Relaxed structures from a DFT study of trisilylamine adsorbed on bare Cu(100)

They can include metastable forms and reference structures, such as a clean host or a free molecule. Learned potentials proposed many of the starting structures, and made any amorphous part.

A slab (Cu64H9NSi3), relaxed in r2SCAN+rVV10 with the first 32 atoms held:
77
Lattice="10.07 0 0 0 10.07 0 0 0 26" pbc="T T F"
Cu 1.259 1.259 5
Cu 3.776 1.259 5
Cu 6.294 1.259 5
Cu 8.811 1.259 5
Cu 1.259 3.776 5
Cu 3.776 3.776 5
Cu 6.294 3.776 5
Cu 8.811 3.776 5
Cu 1.259 6.294 5
Cu 3.776 6.294 5
Cu 6.294 6.294 5
Cu 8.811 6.294 5
Cu 1.259 8.811 5
Cu 3.776 8.811 5
Cu 6.294 8.811 5
Cu 8.811 8.811 5
Cu 0 0 6.78
Cu 2.518 0 6.78
Cu 5.035 0 6.78
Cu 7.553 0 6.78
Cu 0 2.518 6.78
Cu 2.518 2.518 6.78
Cu 5.035 2.518 6.78
Cu 7.553 2.518 6.78
Cu 0 5.035 6.78
Cu 2.518 5.035 6.78
Cu 5.035 5.035 6.78
Cu 7.553 5.035 6.78
Cu 0 7.553 6.78
Cu 2.518 7.553 6.78
Cu 5.035 7.553 6.78
Cu 7.553 7.553 6.78
Cu 6.293 6.294 8.542
Cu 1.259 1.259 8.57
Cu 3.773 1.259 8.569
Cu 6.294 1.259 8.563
Cu 8.815 1.259 8.57
Cu 1.26 3.801 8.596
Cu 3.768 3.78 8.566
Cu 6.294 3.769 8.557
Cu 8.82 3.78 8.566
Cu 3.756 6.294 8.573
Cu 8.832 6.294 8.574
Cu 1.259 8.786 8.598
Cu 3.767 8.807 8.568
Cu 6.294 8.819 8.556
Cu 8.821 8.807 8.567
Cu 1.259 6.294 8.654
Cu 0.001 0.004 10.309
Cu 2.517 0.004 10.309
Cu 5.036 0 10.286
Cu 7.553 -0.001 10.286
Cu 0.001 2.513 10.309
Cu 2.518 2.513 10.309
Cu 5.036 2.518 10.286
Cu 7.553 2.519 10.286
Cu 5.068 5.041 10.282
Cu 7.52 5.042 10.282
Cu 5.068 7.548 10.282
Cu 7.519 7.547 10.282
Cu 2.569 5.021 10.407
Cu 10.019 5.019 10.406
Cu 2.568 7.565 10.412
Cu 10.018 7.568 10.411
H 9.815 4.649 11.946
H 2.797 4.658 11.944
H 2.791 7.919 11.954
H 9.809 7.923 11.957
Si 2.715 6.289 12.393
Si 9.884 6.288 12.378
N 1.263 6.287 13.339
H 3.901 6.281 13.28
H 8.712 6.273 13.289
Si 1.182 6.151 15.068
H 0.581 4.854 15.47
H 2.558 6.241 15.611
H 0.348 7.24 15.632

A slab (Cu64H9NSi3), relaxed in r2SCAN+rVV10 with the first 32 atoms held:
77
Lattice="10.07 0 0 0 10.07 0 0 0 26" pbc="T T F"
Cu 1.259 1.259 5
Cu 3.776 1.259 5
Cu 6.294 1.259 5
Cu 8.811 1.259 5
Cu 1.259 3.776 5
Cu 3.776 3.776 5
Cu 6.294 3.776 5
Cu 8.811 3.776 5
Cu 1.259 6.294 5
Cu 3.776 6.294 5
Cu 6.294 6.294 5
Cu 8.811 6.294 5
Cu 1.259 8.811 5
Cu 3.776 8.811 5
Cu 6.294 8.811 5
Cu 8.811 8.811 5
Cu 0 0 6.78
Cu 2.518 0 6.78
Cu 5.035 0 6.78
Cu 7.553 0 6.78
Cu 0 2.518 6.78
Cu 2.518 2.518 6.78
Cu 5.035 2.518 6.78
Cu 7.553 2.518 6.78
Cu 0 5.035 6.78
Cu 2.518 5.035 6.78
Cu 5.035 5.035 6.78
Cu 7.553 5.035 6.78
Cu 0 7.553 6.78
Cu 2.518 7.553 6.78
Cu 5.035 7.553 6.78
Cu 7.553 7.553 6.78
Cu 1.29 1.278 8.594
Cu 3.783 1.287 8.594
Cu 6.3 1.263 8.564
Cu 8.829 1.252 8.563
Cu 1.252 3.781 8.558
Cu 3.762 3.78 8.575
Cu 6.28 3.77 8.582
Cu 8.789 3.774 8.558
Cu 1.252 6.29 8.558
Cu 3.762 6.291 8.576
Cu 6.28 6.3 8.582
Cu 8.789 6.296 8.558
Cu 1.29 8.793 8.594
Cu 3.783 8.783 8.594
Cu 6.299 8.808 8.565
Cu 8.829 8.819 8.563
Cu 0.01 0 10.303
Cu 2.541 0 10.318
Cu 5.048 0 10.291
Cu 7.552 0 10.293
Cu 0.012 2.52 10.29
Cu 7.591 2.495 10.295
Cu 4.991 5.034 10.267
Cu 7.532 5.035 10.348
Cu 9.974 5.035 10.275
Cu 0.012 7.55 10.29
Cu 7.592 7.575 10.295
Cu 5.098 2.444 10.402
Cu 2.546 2.555 10.419
Cu 2.311 5.036 10.422
Cu 2.547 7.516 10.419
Cu 5.098 7.626 10.402
H 2.346 3.78 11.638
H 2.346 6.291 11.638
H 5.43 2.6 12.012
H 5.432 7.467 12.012
Si 3.977 3.399 12.169
H 7.397 5.045 12.201
Si 3.976 6.671 12.169
N 4.673 5.035 12.409
Si 6.247 5.036 13.201
H 3.58 2.852 13.493
H 3.582 7.22 13.493
H 6.386 3.813 14.026
H 6.378 6.25 14.038

A slab (Cu64H9NSi3), relaxed in r2SCAN+rVV10 with the first 32 atoms held:
77
Lattice="10.07 0 0 0 10.07 0 0 0 26" pbc="T T F"
Cu 1.259 1.259 5
Cu 3.776 1.259 5
Cu 6.294 1.259 5
Cu 8.811 1.259 5
Cu 1.259 3.776 5
Cu 3.776 3.776 5
Cu 6.294 3.776 5
Cu 8.811 3.776 5
Cu 1.259 6.294 5
Cu 3.776 6.294 5
Cu 6.294 6.294 5
Cu 8.811 6.294 5
Cu 1.259 8.811 5
Cu 3.776 8.811 5
Cu 6.294 8.811 5
Cu 8.811 8.811 5
Cu 0 0 6.78
Cu 2.518 0 6.78
Cu 5.035 0 6.78
Cu 7.553 0 6.78
Cu 0 2.518 6.78
Cu 2.518 2.518 6.78
Cu 5.035 2.518 6.78
Cu 7.553 2.518 6.78
Cu 0 5.035 6.78
Cu 2.518 5.035 6.78
Cu 5.035 5.035 6.78
Cu 7.553 5.035 6.78
Cu 0 7.553 6.78
Cu 2.518 7.553 6.78
Cu 5.035 7.553 6.78
Cu 7.553 7.553 6.78
Cu 3.776 1.259 8.542
Cu 1.238 1.259 8.586
Cu 6.315 1.259 8.585
Cu 1.256 3.776 8.562
Cu 3.777 3.78 8.561
Cu 6.302 3.772 8.572
Cu 8.807 3.756 8.589
Cu 1.262 6.294 8.565
Cu 3.78 6.294 8.56
Cu 6.29 6.294 8.565
Cu 8.808 6.294 8.566
Cu 1.256 8.812 8.561
Cu 3.777 8.808 8.561
Cu 6.301 8.816 8.571
Cu 8.807 8.831 8.588
Cu 8.811 1.259 8.651
Cu 2.539 0.009 10.284
Cu 4.999 0.009 10.29
Cu 2.54 2.509 10.285
Cu 5 2.508 10.29
Cu 2.521 5.038 10.287
Cu 5.035 5.034 10.29
Cu 7.55 5.048 10.306
Cu 10.069 5.057 10.291
Cu 2.521 7.55 10.287
Cu 7.55 7.54 10.306
Cu 10.068 7.531 10.291
Cu 5.035 7.554 10.29
Cu 0.056 2.544 10.371
Cu 7.511 2.538 10.406
Cu 0.055 10.044 10.37
Cu 7.51 10.049 10.403
H 7.45 2.909 11.985
H 0.202 3.284 11.992
H 0.199 9.288 11.986
H 7.443 9.671 11.978
Si 7.461 1.255 12.341
N 8.985 1.25 13.243
H 6.31 1.255 13.276
Si 9.835 2.748 13.368
Si 9.826 9.817 13.363
H 8.983 3.814 13.942
H 8.965 8.751 13.924
H 1.009 2.557 14.148
H 0.996 9.995 14.153

A slab (Cu64H9NSi3), relaxed in r2SCAN+rVV10 with the first 32 atoms held:
77
Lattice="10.07 0 0 0 10.07 0 0 0 26" pbc="T T F"
Cu 1.259 1.259 5
Cu 3.776 1.259 5
Cu 6.294 1.259 5
Cu 8.811 1.259 5
Cu 1.259 3.776 5
Cu 3.776 3.776 5
Cu 6.294 3.776 5
Cu 8.811 3.776 5
Cu 1.259 6.294 5
Cu 3.776 6.294 5
Cu 6.294 6.294 5
Cu 8.811 6.294 5
Cu 1.259 8.811 5
Cu 3.776 8.811 5
Cu 6.294 8.811 5
Cu 8.811 8.811 5
Cu 0 0 6.78
Cu 2.518 0 6.78
Cu 5.035 0 6.78
Cu 7.553 0 6.78
Cu 0 2.518 6.78
Cu 2.518 2.518 6.78
Cu 5.035 2.518 6.78
Cu 7.553 2.518 6.78
Cu 0 5.035 6.78
Cu 2.518 5.035 6.78
Cu 5.035 5.035 6.78
Cu 7.553 5.035 6.78
Cu 0 7.553 6.78
Cu 2.518 7.553 6.78
Cu 5.035 7.553 6.78
Cu 7.553 7.553 6.78
Cu 6.312 1.239 8.529
Cu 3.77 8.811 8.545
Cu 1.3 1.289 8.588
Cu 3.796 1.276 8.585
Cu 8.832 1.259 8.564
Cu 1.295 3.79 8.595
Cu 3.786 3.776 8.617
Cu 6.284 3.773 8.59
Cu 8.796 3.772 8.577
Cu 1.236 6.312 8.553
Cu 3.759 6.276 8.582
Cu 6.268 6.253 8.601
Cu 8.78 6.29 8.574
Cu 1.249 8.834 8.561
Cu 6.296 8.797 8.559
Cu 8.81 8.819 8.568
Cu 0 0.014 10.303
Cu 2.516 0.022 10.306
Cu 0.052 2.525 10.286
Cu 7.635 2.485 10.342
Cu 10.009 5.034 10.286
Cu 5.029 7.535 10.287
Cu 2.511 7.625 10.273
Cu 7.545 7.568 10.298
Cu 10.06 7.555 10.29
Cu 5.018 9.981 10.293
Cu 7.546 10.061 10.297
Cu 5.17 2.371 10.377
Cu 2.6 2.548 10.448
Cu 4.949 5.03 10.406
Cu 7.529 5.048 10.371
Cu 2.399 5.143 10.353
H 6.426 2.277 11.432
H 7.37 4.755 12.141
H 2.192 5.522 12.121
Si 4.105 2.924 12.268
H 2.546 3.064 12.253
N 4.66 4.625 12.581
H 3.836 7.125 12.98
Si 3.378 5.718 13.056
Si 6.276 4.932 13.184
H 4.353 2.153 13.516
H 6.32 6.332 13.665
H 6.613 3.976 14.269
H 2.881 5.393 14.421

A slab (Cu64H9NSi3), relaxed in r2SCAN+rVV10 with the first 32 atoms held:
77
Lattice="10.07 0 0 0 10.07 0 0 0 26" pbc="T T F"
Cu 1.259 1.259 5
Cu 3.776 1.259 5
Cu 6.294 1.259 5
Cu 8.811 1.259 5
Cu 1.259 3.776 5
Cu 3.776 3.776 5
Cu 6.294 3.776 5
Cu 8.811 3.776 5
Cu 1.259 6.294 5
Cu 3.776 6.294 5
Cu 6.294 6.294 5
Cu 8.811 6.294 5
Cu 1.259 8.811 5
Cu 3.776 8.811 5
Cu 6.294 8.811 5
Cu 8.811 8.811 5
Cu 0 0 6.78
Cu 2.518 0 6.78
Cu 5.035 0 6.78
Cu 7.553 0 6.78
Cu 0 2.518 6.78
Cu 2.518 2.518 6.78
Cu 5.035 2.518 6.78
Cu 7.553 2.518 6.78
Cu 0 5.035 6.78
Cu 2.518 5.035 6.78
Cu 5.035 5.035 6.78
Cu 7.553 5.035 6.78
Cu 0 7.553 6.78
Cu 2.518 7.553 6.78
Cu 5.035 7.553 6.78
Cu 7.553 7.553 6.78
Cu 8.788 3.797 8.526
Cu 8.818 6.298 8.54
Cu 1.241 1.262 8.578
Cu 3.782 1.26 8.562
Cu 6.301 1.285 8.589
Cu 8.812 1.264 8.562
Cu 1.256 3.776 8.563
Cu 3.774 3.772 8.597
Cu 6.279 3.779 8.59
Cu 1.258 6.274 8.59
Cu 3.782 6.286 8.612
Cu 6.285 6.29 8.572
Cu 1.268 8.807 8.562
Cu 3.799 8.791 8.588
Cu 6.306 8.809 8.566
Cu 8.816 8.808 8.569
Cu 0.005 0.003 10.299
Cu 5.033 0.004 10.29
Cu 7.559 0.012 10.285
Cu 2.491 2.481 10.28
Cu 10.053 2.532 10.334
Cu 7.583 2.563 10.328
Cu 5.023 5.001 10.341
Cu 10.014 5.021 10.321
Cu 0.021 7.546 10.291
Cu 7.61 7.544 10.318
Cu 2.526 7.566 10.311
Cu 2.525 10.06 10.293
Cu 5.035 2.473 10.381
Cu 2.457 5.01 10.367
Cu 7.548 5.089 10.42
Cu 5.073 7.611 10.402
H 8.824 3.798 10.975
H 4.84 2.38 12.133
H 2.336 4.74 12.094
Si 6.261 6.279 12.07
H 5.309 7.559 12.081
N 4.974 5.067 12.583
H 3.117 6.992 12.785
H 6.947 3.341 13.009
Si 5.472 3.455 13.034
Si 3.336 5.537 12.953
H 7.001 6.559 13.339
H 2.986 5.122 14.339
H 4.936 3.13 14.382

A slab (Cu64H9NSi3), relaxed in rev-vdW-DF2 with the first 32 atoms held:
77
Lattice="10.204 0 0 0 10.204 0 0 0 26.3458" pbc="T T F"
Cu 1.276 1.276 5.066
Cu 3.826 1.276 5.066
Cu 6.378 1.276 5.066
Cu 8.928 1.276 5.066
Cu 1.276 3.826 5.066
Cu 3.826 3.826 5.066
Cu 6.378 3.826 5.066
Cu 8.928 3.826 5.066
Cu 1.276 6.378 5.066
Cu 3.826 6.378 5.066
Cu 6.378 6.378 5.066
Cu 8.928 6.378 5.066
Cu 1.276 8.928 5.066
Cu 3.826 8.928 5.066
Cu 6.378 8.928 5.066
Cu 8.928 8.928 5.066
Cu 0 0 6.87
Cu 2.551 0 6.87
Cu 5.102 0 6.87
Cu 7.653 0 6.87
Cu 0 2.551 6.87
Cu 2.551 2.551 6.87
Cu 5.102 2.551 6.87
Cu 7.653 2.551 6.87
Cu 0 5.102 6.87
Cu 2.551 5.102 6.87
Cu 5.102 5.102 6.87
Cu 7.653 5.102 6.87
Cu 0 7.653 6.87
Cu 2.551 7.653 6.87
Cu 5.102 7.653 6.87
Cu 7.653 7.653 6.87
Cu 6.377 6.378 8.648
Cu 1.276 1.276 8.674
Cu 3.826 1.276 8.678
Cu 6.378 1.276 8.675
Cu 8.929 1.276 8.678
Cu 3.816 3.833 8.679
Cu 6.378 3.816 8.664
Cu 8.939 3.832 8.678
Cu 1.276 3.855 8.709
Cu 3.804 6.377 8.684
Cu 8.951 6.377 8.685
Cu 1.276 8.901 8.709
Cu 3.817 8.924 8.678
Cu 6.378 8.94 8.664
Cu 8.939 8.924 8.677
Cu 1.276 6.378 8.765
Cu 0.002 0.007 10.439
Cu 2.55 0.007 10.438
Cu 0.002 2.545 10.439
Cu 2.549 2.545 10.438
Cu 5.102 2.554 10.422
Cu 7.654 2.554 10.422
Cu 5.136 5.109 10.409
Cu 7.619 5.109 10.409
Cu 5.136 7.647 10.409
Cu 7.619 7.647 10.409
Cu 5.102 10.202 10.422
Cu 7.654 10.202 10.422
Cu 2.598 5.09 10.539
Cu 10.156 5.087 10.537
Cu 2.598 7.666 10.537
Cu 10.156 7.668 10.536
H 2.806 4.773 12.113
H 9.965 4.763 12.114
H 2.846 7.979 12.106
H 9.932 7.992 12.107
Si 2.742 6.377 12.577
Si 10.02 6.377 12.553
N 1.276 6.393 13.517
H 3.93 6.367 13.476
H 8.842 6.372 13.47
Si 1.193 6.523 15.258
H 0.428 7.744 15.652
H 0.507 5.333 15.841
H 2.584 6.61 15.783

A slab (Cu64H9NSi3), relaxed in vdW-DF2 with the first 32 atoms held:
77
Lattice="10.6168 0 0 0 10.6168 0 0 0 27.4118" pbc="T T F"
Cu 1.327 1.327 5.271
Cu 3.981 1.327 5.271
Cu 6.636 1.327 5.271
Cu 9.289 1.327 5.271
Cu 1.327 3.981 5.271
Cu 3.981 3.981 5.271
Cu 6.636 3.981 5.271
Cu 9.289 3.981 5.271
Cu 1.327 6.636 5.271
Cu 3.981 6.636 5.271
Cu 6.636 6.636 5.271
Cu 9.289 6.636 5.271
Cu 1.327 9.289 5.271
Cu 3.981 9.289 5.271
Cu 6.636 9.289 5.271
Cu 9.289 9.289 5.271
Cu 0 0 7.148
Cu 2.655 0 7.148
Cu 5.308 0 7.148
Cu 7.963 0 7.148
Cu 0 2.655 7.148
Cu 2.655 2.655 7.148
Cu 5.308 2.655 7.148
Cu 7.963 2.655 7.148
Cu 0 5.308 7.148
Cu 2.655 5.308 7.148
Cu 5.308 5.308 7.148
Cu 7.963 5.308 7.148
Cu 0 7.963 7.148
Cu 2.655 7.963 7.148
Cu 5.308 7.963 7.148
Cu 7.963 7.963 7.148
Cu 1.328 1.325 9.024
Cu 3.986 1.326 9.028
Cu 6.636 1.326 9.031
Cu 9.287 1.326 9.028
Cu 1.339 3.985 9.037
Cu 3.979 3.985 9.042
Cu 6.635 3.977 9.028
Cu 9.286 3.977 9.023
Cu 1.331 6.636 9.05
Cu 3.977 6.627 9.04
Cu 6.633 6.636 9.024
Cu 9.292 6.647 9.034
Cu 1.319 9.287 9.036
Cu 3.985 9.293 9.026
Cu 6.635 9.294 9.029
Cu 9.292 9.289 9.039
Cu 0.001 0.016 10.848
Cu 2.656 2.633 10.843
Cu 0.003 2.654 10.844
Cu 5.328 5.309 10.848
Cu 7.962 5.309 10.846
Cu 10.599 5.298 10.82
Cu 2.665 7.979 10.837
Cu 7.945 7.962 10.842
Cu 5.308 -0.001 10.854
Cu 7.962 0 10.855
Cu 5.311 2.653 10.853
Cu 7.963 2.653 10.85
Cu 2.661 5.303 10.896
Cu -0.001 7.971 10.884
Cu 5.306 7.962 10.852
Cu 2.654 10.616 10.852
H 2.629 5.168 13.034
H 10.546 8.014 13.176
H 8.878 4.284 13.973
H 0.381 3.123 14.194
Si 2.187 5.688 14.371
Si 10.228 7.289 14.447
N 0.435 5.737 14.483
H 8.77 7.046 14.512
H 2.705 7.067 14.518
Si 10.159 4.231 14.71
H 2.758 4.799 15.409
H 0.035 8.153 15.574
H 9.876 3.988 16.146

A slab (Cu64H9NSi3), relaxed in rev-vdW-DF2 with the first 32 atoms held:
77
Lattice="10.204 0 0 0 10.204 0 0 0 26.3458" pbc="T T F"
Cu 1.276 1.276 5.066
Cu 3.826 1.276 5.066
Cu 6.378 1.276 5.066
Cu 8.928 1.276 5.066
Cu 1.276 3.826 5.066
Cu 3.826 3.826 5.066
Cu 6.378 3.826 5.066
Cu 8.928 3.826 5.066
Cu 1.276 6.378 5.066
Cu 3.826 6.378 5.066
Cu 6.378 6.378 5.066
Cu 8.928 6.378 5.066
Cu 1.276 8.928 5.066
Cu 3.826 8.928 5.066
Cu 6.378 8.928 5.066
Cu 8.928 8.928 5.066
Cu 0 0 6.87
Cu 2.551 0 6.87
Cu 5.102 0 6.87
Cu 7.653 0 6.87
Cu 0 2.551 6.87
Cu 2.551 2.551 6.87
Cu 5.102 2.551 6.87
Cu 7.653 2.551 6.87
Cu 0 5.102 6.87
Cu 2.551 5.102 6.87
Cu 5.102 5.102 6.87
Cu 7.653 5.102 6.87
Cu 0 7.653 6.87
Cu 2.551 7.653 6.87
Cu 5.102 7.653 6.87
Cu 7.653 7.653 6.87
Cu 8.906 6.355 8.632
Cu 1.284 1.277 8.671
Cu 3.85 1.296 8.696
Cu 6.389 1.282 8.678
Cu 8.934 1.278 8.679
Cu 1.273 3.846 8.698
Cu 3.835 3.836 8.722
Cu 6.368 3.834 8.685
Cu 8.933 3.823 8.652
Cu 1.273 6.379 8.674
Cu 3.825 6.383 8.706
Cu 6.363 6.372 8.701
Cu 1.26 8.926 8.689
Cu 3.831 8.93 8.673
Cu 6.386 8.904 8.696
Cu 8.932 8.924 8.673
Cu 2.56 0.009 10.43
Cu 5.102 0.002 10.424
Cu 2.559 2.537 10.433
Cu 0.023 2.558 10.427
Cu 7.712 2.554 10.446
Cu 2.527 7.685 10.414
Cu 0.005 10.2 10.436
Cu 7.66 10.189 10.419
Cu 5.132 2.504 10.531
Cu 2.489 5.123 10.492
Cu 5.08 5.147 10.476
Cu 10.149 5.117 10.454
Cu 7.686 7.604 10.453
Cu 10.19 7.638 10.468
Cu 5.103 7.705 10.502
Cu 7.647 5.044 10.567
H 8.918 6.332 11.1
H 5.413 2.581 12.232
Si 6.365 3.863 12.238
H 2.418 5.335 12.298
H 4.962 7.771 12.317
N 5.072 5.079 12.746
H 3.249 3.125 13.039
Si 3.44 4.593 13.179
Si 5.582 6.693 13.224
H 7.066 6.792 13.185
H 7.111 3.571 13.513
H 3.13 5.041 14.573
H 5.055 6.992 14.591

A slab (Cu64H9NSi3), relaxed in vdW-DF2 with the first 32 atoms held:
77
Lattice="10.6168 0 0 0 10.6168 0 0 0 27.4118" pbc="T T F"
Cu 1.327 1.327 5.271
Cu 3.981 1.327 5.271
Cu 6.636 1.327 5.271
Cu 9.289 1.327 5.271
Cu 1.327 3.981 5.271
Cu 3.981 3.981 5.271
Cu 6.636 3.981 5.271
Cu 9.289 3.981 5.271
Cu 1.327 6.636 5.271
Cu 3.981 6.636 5.271
Cu 6.636 6.636 5.271
Cu 9.289 6.636 5.271
Cu 1.327 9.289 5.271
Cu 3.981 9.289 5.271
Cu 6.636 9.289 5.271
Cu 9.289 9.289 5.271
Cu 0 0 7.148
Cu 2.655 0 7.148
Cu 5.308 0 7.148
Cu 7.963 0 7.148
Cu 0 2.655 7.148
Cu 2.655 2.655 7.148
Cu 5.308 2.655 7.148
Cu 7.963 2.655 7.148
Cu 0 5.308 7.148
Cu 2.655 5.308 7.148
Cu 5.308 5.308 7.148
Cu 7.963 5.308 7.148
Cu 0 7.963 7.148
Cu 2.655 7.963 7.148
Cu 5.308 7.963 7.148
Cu 7.963 7.963 7.148
Cu 1.325 1.323 9.018
Cu 3.986 1.333 9.025
Cu 6.636 1.332 9.028
Cu 9.294 1.321 9.016
Cu 6.629 3.979 9.009
Cu 1.346 6.628 9.025
Cu 6.617 6.628 9.023
Cu 9.274 6.637 9.004
Cu 1.304 9.271 9.049
Cu 3.984 9.289 9.017
Cu 6.638 9.296 9.018
Cu 9.313 9.276 9.047
Cu 1.32 4.012 9.066
Cu 3.984 4.002 9.054
Cu 9.302 4.004 9.052
Cu 3.996 6.6 9.071
Cu 5.307 0.008 10.843
Cu 2.65 2.623 10.836
Cu 5.309 2.638 10.846
Cu 7.978 2.641 10.831
Cu 0.002 2.659 10.844
Cu 7.933 5.298 10.843
Cu 2.686 7.992 10.821
Cu 5.316 7.991 10.849
Cu 7.939 7.983 10.816
Cu 0.002 10.612 10.848
Cu 7.967 0.003 10.85
Cu 2.662 5.288 10.912
Cu 10.564 5.327 10.938
Cu 2.655 10.614 10.851
Cu 5.369 5.277 11.002
Cu 0 7.956 10.954
H 10.558 6.638 11.976
H 2.405 5.338 12.837
Si 5.849 5.095 13.312
H 5.618 8.369 13.576
H 5.815 3.699 13.834
H 7.141 5.685 13.773
Si 2.976 5.353 14.245
N 4.589 6.004 14.213
H 2.973 3.94 14.685
Si 4.974 7.648 14.71
H 2.085 6.184 15.079
H 3.725 8.35 15.078
H 5.914 7.653 15.853
